First-principles data

- KV$_2$O$_4$(IO$_3$)$_3$ [Ima2]: B3LYP calculated band gap 3.4 eV
- Ru2Ge3 [P-4c2], on the r2SCAN structure: mTASK calculated band gap 0.4 eV; vs experiment: band gap 0.34 eV (tetragonal (high-temperature), high-temperature phase, from resistivity, resistivity vs temperature)
- Zn$_2$MoO$_4$(TeO$_3$) [P2$_1$]: r²SCANh calculated band gap 4.7 eV
- BeSO$_4$ [I-4]: DFT-PBEsol calculated band gap 7.0 eV